Simulation summary

PBEsol on r2SCAN geometries run on OsAl (Pm-3m), dissolved Y, rich limits from the elemental reference phases or the onset of spontaneous vacancy formation, neglecting secondary compound phases (remark: the same calculation in r2SCAN missed its lab check; this route is in doubt) finished: equilibrium activation energy of diffusion by Os vacancies, from its most stable site (Os-rich) = 4.13 eV, equilibrium activation energy of diffusion by Al vacancies, from its most stable site (Os-rich) = 5.96 eV, equilibrium activation energy of diffusion by Os vacancies, from its most stable site (Al-rich) = 3.37 eV, equilibrium activation energy of diffusion by Al vacancies, from its most stable site (Al-rich) = 8.02 eV